Calculated properties

| Formula | Space group | Case | Method | Result |
|---|---|---|---|---|
| beta-HgCrO$_4$ | - | - | the Bethe-Salpeter equation (on r²SCAN's bands) | lowest singlet exciton binding energy from the Bethe–Salpeter equation 0.504 eV; energy separation from S$_1$ to the first bright excitonic state 119 meV; energy difference ΔE between the first non-dark singlet state and the lowest singlet state 119 meV; total oscillator strength of the first bright excitonic transition 0.20 per nm³; oscillator strength f of the lowest-energy bright exciton, maximized over light polarization 0.6 per nm³; exciton singlet–triplet splitting 290.4 meV |
| GeS$_2$ | Pmc2$_1$ | gap: HSE06 | the Bethe-Salpeter equation (on r²SCAN's bands) | lowest singlet exciton binding energy from the Bethe–Salpeter equation 0.181 eV; energy separation from S$_1$ to the first bright excitonic state 94 meV; energy difference ΔE between the first non-dark singlet state and the lowest singlet state 69 meV; exciton singlet–triplet splitting 47.8 meV |
| KAlH4 | I41/a | - | the Bethe-Salpeter equation (on r²SCAN's bands) | lowest singlet exciton binding energy from the Bethe–Salpeter equation 1.148 eV; energy separation from S$_1$ to the first bright excitonic state 115 meV; total oscillator strength of the first bright excitonic transition 4.74 per nm³; oscillator strength f of the lowest-energy bright exciton, maximized over light polarization 7.1 per nm³; exciton singlet–triplet splitting 489.1 meV |
| CsAuSe | Cmcm | - | the Bethe-Salpeter equation (on r²SCAN's bands) | lowest singlet exciton binding energy from the Bethe–Salpeter equation 0.385 eV |
| SrO | P6$_3$/mmc | - | the Bethe-Salpeter equation (on r²SCAN's bands) | lowest singlet exciton binding energy from the Bethe–Salpeter equation 0.615 eV; energy separation from S$_1$ to the first bright excitonic state 84 meV; energy difference ΔE between the first non-dark singlet state and the lowest singlet state 84 meV; total oscillator strength of the first bright excitonic transition 1.42 per nm³; oscillator strength f of the lowest-energy bright exciton, maximized over light polarization 4.3 per nm³; exciton singlet–triplet splitting 32.9 meV |
| monoclinic RbTaO3 | C2/m | gap: G0W0 | the Bethe-Salpeter equation (on r²SCAN's bands) | lowest singlet exciton binding energy from the Bethe–Salpeter equation 1.293 eV; energy separation from S$_1$ to the first bright excitonic state 418 meV; energy difference ΔE between the first non-dark singlet state and the lowest singlet state 224 meV; total oscillator strength of the first bright excitonic transition 0.58 per nm³; oscillator strength f of the lowest-energy bright exciton, maximized over light polarization 1.7 per nm³; exciton singlet–triplet splitting 135.7 meV |
| Cs$_2$HgTiCl$_6$ | Fm-3m | - | the Bethe-Salpeter equation (on r²SCAN's bands) | lowest singlet exciton binding energy from the Bethe–Salpeter equation 0.484 eV; exciton singlet–triplet splitting 39.5 meV |
| CaH$_4$P$_2$O$_8$ | P-1 | gap: G0W0 | the Bethe-Salpeter equation (on r²SCAN's bands) | lowest singlet exciton binding energy from the Bethe–Salpeter equation 1.087 eV; energy difference ΔE between the first non-dark singlet state and the lowest singlet state 0.000 meV; exciton singlet–triplet splitting 135.0 meV |
| CsAsS$_2$O$_8$ | P1 | - | the Bethe-Salpeter equation (on r²SCAN's bands) | lowest singlet exciton binding energy from the Bethe–Salpeter equation 2.106 eV; energy separation from S$_1$ to the first bright excitonic state 329 meV; total oscillator strength of the first bright excitonic transition 0.26 per nm³; oscillator strength f of the lowest-energy bright exciton, maximized over light polarization 0.8 per nm³; exciton singlet–triplet splitting 658.8 meV |
| KYO$_2$ | P6$_3$/mmc | gap: G0W0 | the Bethe-Salpeter equation (on r²SCAN's bands) | lowest singlet exciton binding energy from the Bethe–Salpeter equation 0.843 eV; energy separation from S$_1$ to the first bright excitonic state 67 meV; energy difference ΔE between the first non-dark singlet state and the lowest singlet state 67 meV; total oscillator strength of the first bright excitonic transition 5.33 per nm³; oscillator strength f of the lowest-energy bright exciton, maximized over light polarization 8.0 per nm³; exciton singlet–triplet splitting 167.0 meV |
| Na$_2$AsS$_2$Cl | Pc | - | the Bethe-Salpeter equation (on r²SCAN's bands) | lowest singlet exciton binding energy from the Bethe–Salpeter equation 0.459 eV; energy separation from S$_1$ to the first bright excitonic state 0.000 meV; total oscillator strength of the first bright excitonic transition 0.32 per nm³; oscillator strength f of the lowest-energy bright exciton, maximized over light polarization 1.0 per nm³; exciton singlet–triplet splitting 198.7 meV |
| Li$_3$SeCl | R3m | - | the Bethe-Salpeter equation (on r²SCAN's bands) | lowest singlet exciton binding energy from the Bethe–Salpeter equation 0.470 eV; energy separation from S$_1$ to the first bright excitonic state 0.000 meV; energy difference ΔE between the first non-dark singlet state and the lowest singlet state 0.000 meV; total oscillator strength of the first bright excitonic transition 1.83 per nm³; oscillator strength f of the lowest-energy bright exciton, maximized over light polarization 2.7 per nm³; exciton singlet–triplet splitting 57.9 meV |
| corundum-type Mg$_4$Ta$_2$O$_9$ | - | gap: G0W0 | the Bethe-Salpeter equation (on r²SCAN's bands) | lowest singlet exciton binding energy from the Bethe–Salpeter equation 1.221 eV; energy difference ΔE between the first non-dark singlet state and the lowest singlet state 24 meV; exciton singlet–triplet splitting 149.5 meV |
| SrSiN$_2$ | I-42d | gap: G0W0 | the Bethe-Salpeter equation (on r²SCAN's bands) | lowest singlet exciton binding energy from the Bethe–Salpeter equation 0.460 eV; energy separation from S$_1$ to the first bright excitonic state 0.000 meV; energy difference ΔE between the first non-dark singlet state and the lowest singlet state 0.000 meV; total oscillator strength of the first bright excitonic transition 0.95 per nm³; oscillator strength f of the lowest-energy bright exciton, maximized over light polarization 1.4 per nm³; exciton singlet–triplet splitting 77.4 meV |
| SbOF | P2$_1$/c | - | the Bethe-Salpeter equation (on r²SCAN's bands) | lowest singlet exciton binding energy from the Bethe–Salpeter equation 0.663 eV; energy separation from S$_1$ to the first bright excitonic state 0.000 meV; total oscillator strength of the first bright excitonic transition 3.55 per nm³; oscillator strength f of the lowest-energy bright exciton, maximized over light polarization 10.7 per nm³; exciton singlet–triplet splitting 454.8 meV |
| Rb$_2$Cr$_2$O$_7$ | C2/c | - | the Bethe-Salpeter equation (on r²SCAN's bands) | lowest singlet exciton binding energy from the Bethe–Salpeter equation 3.045 eV; energy separation from S$_1$ to the first bright excitonic state 706 meV; energy difference ΔE between the first non-dark singlet state and the lowest singlet state 0.000 meV; total oscillator strength of the first bright excitonic transition 0.21 per nm³; oscillator strength f of the lowest-energy bright exciton, maximized over light polarization 0.6 per nm³; exciton singlet–triplet splitting 441.2 meV |
| InOBr | Pmmn | - | the Bethe-Salpeter equation (on r²SCAN's bands) | lowest singlet exciton binding energy from the Bethe–Salpeter equation 0.318 eV; energy separation from S$_1$ to the first bright excitonic state 36 meV; energy difference ΔE between the first non-dark singlet state and the lowest singlet state 0.000 meV |
| Rb$_2$PbO$_3$ | Cmc2$_1$ | - | the Bethe-Salpeter equation (on r²SCAN's bands) | lowest singlet exciton binding energy from the Bethe–Salpeter equation 0.823 eV; energy separation from S$_1$ to the first bright excitonic state 0.000 meV; total oscillator strength of the first bright excitonic transition 0.41 per nm³; oscillator strength f of the lowest-energy bright exciton, maximized over light polarization 1.2 per nm³; exciton singlet–triplet splitting 318.2 meV |
| Rb$_3$Sn$_2$O$_3$Br | P-3m1 | - | the Bethe-Salpeter equation (on r²SCAN's bands) | lowest singlet exciton binding energy from the Bethe–Salpeter equation 0.517 eV; energy separation from S$_1$ to the first bright excitonic state 0.000 meV; energy difference ΔE between the first non-dark singlet state and the lowest singlet state 0.000 meV; total oscillator strength of the first bright excitonic transition 2.80 per nm³; oscillator strength f of the lowest-energy bright exciton, maximized over light polarization 4.2 per nm³; exciton singlet–triplet splitting 422.1 meV |
| SrGaH$_5$ | R-3c | - | the Bethe-Salpeter equation (on r²SCAN's bands) | lowest singlet exciton binding energy from the Bethe–Salpeter equation 0.413 eV; energy separation from S$_1$ to the first bright excitonic state 0.000 meV; energy difference ΔE between the first non-dark singlet state and the lowest singlet state 0.000 meV; total oscillator strength of the first bright excitonic transition 1.05 per nm³; oscillator strength f of the lowest-energy bright exciton, maximized over light polarization 1.6 per nm³; exciton singlet–triplet splitting 74.6 meV |
| KInCl$_4$ | I4$_1$/a | gap: HSE06 | the Bethe-Salpeter equation (on r²SCAN's bands) | lowest singlet exciton binding energy from the Bethe–Salpeter equation 1.488 eV; energy separation from S$_1$ to the first bright excitonic state 14 meV; total oscillator strength of the first bright excitonic transition 0.45 per nm³; oscillator strength f of the lowest-energy bright exciton, maximized over light polarization 0.7 per nm³; exciton singlet–triplet splitting 302.1 meV |
| Li$_2$B$_2$O$_5$ | C2 | gap: G0W0 | the Bethe-Salpeter equation (on r²SCAN's bands) | lowest singlet exciton binding energy from the Bethe–Salpeter equation 3.567 eV; energy separation from S$_1$ to the first bright excitonic state 1095 meV; energy difference ΔE between the first non-dark singlet state and the lowest singlet state 1095 meV; total oscillator strength of the first bright excitonic transition 0.10 per nm³; oscillator strength f of the lowest-energy bright exciton, maximized over light polarization 0.3 per nm³; exciton singlet–triplet splitting 1244.5 meV |
| Ca$_4$N$_2$S | Fd-3m | gap: G0W0 | the Bethe-Salpeter equation (on r²SCAN's bands) | lowest singlet exciton binding energy from the Bethe–Salpeter equation 0.429 eV; energy difference ΔE between the first non-dark singlet state and the lowest singlet state 0.000 meV; exciton singlet–triplet splitting 74.1 meV |
| Mg$_4$NF$_5$ | Cmmm | - | the Bethe-Salpeter equation (on r²SCAN's bands) | lowest singlet exciton binding energy from the Bethe–Salpeter equation 0.940 eV; energy separation from S$_1$ to the first bright excitonic state 0.000 meV; total oscillator strength of the first bright excitonic transition 0.74 per nm³; oscillator strength f of the lowest-energy bright exciton, maximized over light polarization 2.2 per nm³; exciton singlet–triplet splitting 182.4 meV |